Task: estimate the r²SCAN result for Ta diffusion along the coincidence interface of Mo(001) with TiN(001) (lattices matched 8:9 by surface cells, in-plane rotation 45°, TiN lattice strained to fit by -0.7% and -0.7%) (remark: this method missed its lab check; an idealized interface).
Answer: energy difference between substitutional Ta and the most stable state of Ta there 0.00 eV, energy of the Ta–vacancy complex on Mo sites above the most stable Ta configuration there 0.81 eV and energy of the Ta interstitial/interstitialcy relative to the lowest-energy Ta configuration there 2.15 eV

Q: What does r²SCAN give for Ta diffusion along the coincidence interface of Ru(0001) with Ta-terminated WC-type TaN(0001) (lattices matched 16:13 by surface cells, in-plane rotation 13.9°, TaN lattice strained to fit by 2.2% and 2.2%) (remark: this method missed its lab check; an idealized interface)?
A: The energy difference between substitutional Ta and the most stable state of Ta there is 0.00 eV.

Q: What does PBEsol give for Ta diffusion along the coincidence interface of Rh(111) with Si-terminated 3C-SiC(111) (matched at 4:3 surface cells, rotated by 30°, SiC strained by 0.7% and 0.7%) (remark: the same calculation in r2SCAN missed its lab check; an idealized interface)?
A: The energy difference between substitutional Ta and the most stable state of Ta there is 0.00 eV and the energy of the Ta–vacancy complex on Rh sites above the most stable Ta configuration there is 1.43 eV.